Simulation summary

Sn₅InGe₆Si₄ in P1, pair arrangement: intermediate / SOGGA / calculated gap between filled and empty levels 0.000 eV
ZrHf₃S₅Te₃ in Pm, neutral sulfur vacancy (site 2 of 5), 24-atom supercell / r2SCANh (remark: doubtful: the moment doesn't fit the electron count, so bands are partly filled on this k-mesh) / calculated gap between filled and empty levels 0.000 eV / net spin moment of the cell 1.5 μB / largest spin moment on one atom 0.228 μB
ordered Hg₀.₆Zn₀.₄Te in Cm, neutral tellurium vacancy (site 1 of 5), 30-atom supercell / vdW-DF2 / calculated gap between filled and empty levels 0.031 eV
sodium zinc oxide (Na₂ZnO₂) in P2₁/c, neutral sodium vacancy (site 1 of 2), 40-atom supercell / DD-RSH-CAM / calculated gap between filled and empty levels 2.462 eV / net spin moment of the cell 1 μB / largest spin moment on one atom 0.806 μB